DFT results

[HSE06 hybrid DFT] LuTe in P-6m2 (remark: doubtful: it includes the strain energy of another functional's geometry): formation energy from the elements = -1.29 eV/atom
[v2-sregTM] AgSbSeS in R3m, No. 160 (remark: doubtful: the gap is so narrow that the bands may be crossed or inverted): theoretical Eg = 0.14 eV
[r2SCAN meta-GGA] Fr2AsOF5 in I4mm, No. 107, at 1.5 GPa (remark: doubtful): hole eff. mass (directional harmonic avg.) = 2.312 m0
[MACE-MPA-0 (machine-learned potential)] Fe4Sb5O13 in P-1, No. 2 (remark: not the ground state): volume per atom = 15.6 Å³/atom
[Stillinger-Weber (force field)] Hg2Cd3Te5 in R3m, +2% biaxial strain in the (11-20) plane: volume per atom = 34.6 Å³/atom
[PBEsol+DMFT] ScMn2Ga4 in I4/mmm, No. 139: theoretical Eg = 0.00 eV
[r2SCAN meta-GGA] Y2Ga2Ge2N in I4/mmm, No. 139: volume per atom = 18.8 Å³/atom
[GW (G0W0@HSE06)] CaAg2S2 in P-3m1, No. 164, at 20 GPa: theoretical Eg = 2.37 eV
[GGA-PBEsol] CaK2Se2 in P-3m1, No. 164: theoretical direct band gap = 2.212 eV
[GGA-PBEsol] La6SbBi5 in C2/m, No. 12, +0.75% strain applied along the [100] axis: density of electronic states g(E) within roughly 0.4 eV on either side of the Fermi level = 0.213 states/eV per atom, strain energy = 0.322 meV per atom, axial stress under uniaxial loading (tensile positive) = 0.409 GPa
[HSE12s+SOC] Co5Ga4Al in P4/mmm, No. 123, -0.75% strain applied along the [110] axis (remark: doubtful: the cells may be in different spin or electronic states, so their differences needn't come from the stated change): density of electronic states g(E) within roughly 0.2 eV on either side of the Fermi level = 0.236 states/eV per atom
[r2SCAN-L] Ag2Au in P-3m1, No. 164: formation energy from the elements = -0.04 eV/atom
[MACE-MPA-0 (machine-learned potential)] AuAlO2 in R3m, No. 160 (remark: doubtful: it relaxed to a cell whose proportions differ from the given one's by over 8%; without LO-TO splitting): highest phonon wavenumber at q = 0 (without LO–TO splitting) = 792 cm⁻¹
[PBEsol0] Cd2Al3GaTe8 in C2, No. 5, cell parameters taken from Mg2Al3GaTe8: theoretical direct band gap = 3.002 eV
[GGA-PBEsol] CoCuAl in I4mm, No. 107, +1.5% strain applied along the [100] axis: density of electronic states g(E) within roughly 0.2 eV on either side of the Fermi level = 0.502 states/eV per atom, Fermi velocity averaged over the Fermi surface = 3.721 10⁵ m/s
[HSE06 hybrid DFT] Mo4AgGeC2 in P-6m2, No. 187: lowest ω_opt(Γ) (< 0 if imaginary) = 66.81 cm⁻¹
[r2SCAN meta-GGA] InGa4Sb5 in Cm: theoretical direct band gap = 0.223 eV
[r2SCAN meta-GGA] CoMoSe4 in P2/c, No. 13: lowest ω_opt(Γ) (< 0 if imaginary) = 88.33 cm⁻¹
[DFT-LDA] La2CoNiCu2Si4 in P4mm, No. 99: volume per atom = 15.7 Å³/atom
[MS2] rhombohedral BiAlO3: average electron effective mass = 0.36 m0
[GGA-PBEsol] RbAlP in C2/m, No. 12, +1.6% strain applied along the [010] axis: volume per atom = 25.4 Å³/atom
[PET-OMat-S (machine-learned potential)] ZrNi2Hg3 in P6/mmm (remark: without LO-TO splitting): highest phonon wavenumber at q = 0 (without LO–TO splitting) = 254 cm⁻¹
[HSE06 hybrid DFT] half-Heusler HfPtPb: vL (polycrystal) = 3.964 km/s, isotropic aggregate VS = 2.104 km/s, Debye characteristic temperature from elastic data = 250.2 K
[r2SCAN meta-GGA] Dy2O3 in P-3m1, No. 164: magnetization M = 2.00 μ_B/atom